the reaction Mo(CH2CHCH2)Cp(CO)2* + O* → Mo(CH2CCH2)Cp(CO)2* + OH* on Mo(321) precovered with 10.8 O per nm² (cell cross-section 1.67 nm^2) was studied in rev-vdW-DF2 (remark: this method missed its lab check on clean surfaces' barriers; the barrier may be far too high, as the path may not begin at the reactant's lowest pose; the clean surface was searched harder than the layer; it binds differently on the clean surface; the clean surface's cell may differ in width; the clean surface's value is doubtful), where its ΔETS relative to the clean surface (gas-phase reference for both) equals 6.36 eV.
the surface reaction HCOOH* → HCO* + OH* on Rh(111) precovered with 1.3 (Cp)/nm² (cell cross-section 1.57 nm^2) was studied in rev-vdW-DF2 (remark: this method missed its lab check on clean surfaces' barriers; the clean surface's cell may differ in width), where its ΔETS relative to the clean surface (gas-phase reference for both) equals -0.18 eV.
the surface reaction CH₃CH₂I_ads → CH₂CH₂I_ads + H_ads on Ru(0001) with 4.9 × 10¹⁴ cm⁻² of preadsorbed I (cell cross-section 1.02 nm^2) was studied in r2SCAN+rVV10//rev-vdW-DF2 (remark: the same calculation in rev-vdW-DF2 missed its lab check on clean surfaces' barriers; the clean surface's value is doubtful), where its ΔETS relative to the clean surface (gas-phase reference for both) equals 1.71 eV.
Within optB88-vdW//rev-vdW-DF2, the reaction Ir(EtCp)(chd)* → Ir(cyclo[CH2CHCHCHCHCH])(EtCp)* + H* on Ir(111) precovered with 5.6 NH per nm² (1.61 nm² cell, chd: 1,3-cyclohexadiene) (remark: the same calculation in rev-vdW-DF2 missed its lab check on clean surfaces' barriers; counts from the reactant's rearranged layer; the search may have missed a lower arrangement of the layer; it binds differently on the clean surface) is found to have a ΔETS relative to the clean surface (gas-phase reference for both) of 1.00 eV.